Computed values

- non-crystalline InGaZnO4 formed by cooling at 3 kelvin per picosecond, O atom (bonded to 2 Ga and 1 Zn at 1.81 to 1.93 Å), defect-free, melt-quenched sample 3: HSE06 on r2SCAN geometries (remark: such values missed their lab check; a learned potential made the glass) ¹⁷O quadrupole coupling constant (C_Q) 5.46 MHz
- a-In–Ga–Zn–O with cation ratio In:Ga:Zn = 3:1:2, O atom (of a hydroxyl; neighbours In at 2.15 Å (which has 6 O), In at 2.17 Å (6 O), Zn at 2.25 Å (5 O); H at 0.970 Å; 0.97 Å from the defect) at interstitial H (charge -1; as a hydroxyl; nearest metals In at 2.6 Å, In at 2.6 Å, Ga at 2.7 Å, Zn at 2.8 Å and In at 3.1 Å): HSE06 on r2SCAN geometries (remark: such values missed their lab check; a learned potential made the glass; it may ionize in a larger cell; metals trap two of the electrons, and in HSE06 such forms are almost never as stable as charge +1) ¹⁷O quadrupole coupling constant (C_Q) -5.34 MHz, EFG tensor asymmetry 0.80
- a-In–Ga–Zn–O with cation ratio In:Ga:Zn = 2:3:1, O atom (bonded to 1 In, 1 Ga and 2 Zn; 3.74 Å from the defect) at an O vacancy holding two H (charge 0; as two H on metals; the missing O was bonded to 1 In and 2 Ga; nearest metals Ga at 1.8 Å, In at 2.1 Å, Ga at 2.5 Å, Zn at 3.3 Å and Ga at 3.4 Å): LAK on r2SCAN geometries (remark: such values missed their lab check; a learned potential made the glass) ¹⁷O quadrupole coupling constant (C_Q) 2.45 MHz
- amorphous In-Ga-Zn oxide (In:Ga:Zn = 3:1:1), O atom (bonded to 4 In; 2.57 Å from the defect) at an O vacancy (charge +2; the missing O was bonded to 4 In; nearest metals In at 2.3 Å, In at 2.4 Å, In at 2.5 Å, In at 2.6 Å and In at 3.6 Å): DFT-r2SCAN (remark: such values missed their lab check; a learned potential made the glass) ¹⁷O quadrupole coupling constant (C_Q) -2.25 MHz, EFG tensor asymmetry 0.26